According to r2SCAN meta-GGA, orthorhombic Co₂SrGeN [Cmcm] has an average DOS within approximately ±0.2 eV of the Fermi level of 0.480 states/eV per atom.